Formula & Symmetry & Method & Mean nearest-neighbour (NN) separation for oxygen [Å] & Mean nearest-neighbour (NN) separation for sulfur [Å] \\
\hline
B$_2$Nb$_2$S$_7$O & #8 & GGA-PBEsol & 1.397 & 1.927 \\